Computed values

crystal; symmetry; case; theory; remark; surface energy [J/m²]
(110)-oriented Cs2NaFeF6 surface; Fm-3m, cubic; 9.2 Å film; LDA+U; doubtful: it includes the strain energy of another functional's geometry; 0.58